First-principles data

DD-r2SCAN run on diamond cubic Si (space group Fd-3m, #227), Mn at a substitutional site, spin magnetic moments of 4 and 5 μB in charge states -1 and -2, respectively (remark: from an extrapolated curve; such barriers missed their lab check, and real ones can be far lower) finished: E_b,p (classical, CC diagram, q = -2 before capture) = 2.19 eV
HSE06 run on beta-Si3N4, complex formed by a P-for-Si substitution and H in an interstitial position, net spin moment: 0 μB for charge +2, 1 μB for charge +1, metastable defect configuration for charge +2 (remark: a lower electronic state was found; it has rearranged away from the named sites; one charge is never the lowest (negative U); the pair isn't bound at some charges; the carrier changes its orbital on the way; one vibration describes it poorly; such barriers missed their lab check, and real ones can be far lower) finished: E_b,p (classical, CC diagram, q = +1 before capture) = 0.25 eV
r²SCAN run on α-quartz SiO2 (space group P3221), vanadium (V, which isn't a vacancy) on Si's site, net spin 0 μB at charge +1 and 1 μB at charge 0 (remark: from an extrapolated curve; such barriers missed their lab check, and real ones can be far lower) finished: classical activation energy for electron capture at charge +1, from the CC diagram = 1.79 eV
r²SCAN run on monoclinic HfO2, Pd-for-Hf substitution, spin magnetic moments of 1 and 0 μB in charge states -3 and -4, respectively (remark: it has rearranged away from the named sites; a lower electronic state was found; one vibration describes it poorly; the host also self-traps holes; such barriers missed their lab check, and real ones can be far lower) finished: E_b,p (classical, CC diagram, q = -4 before capture) = 2.50 eV, non-radiative hole-capture barrier by Marcus theory, starting from charge state -4 = 0.68 eV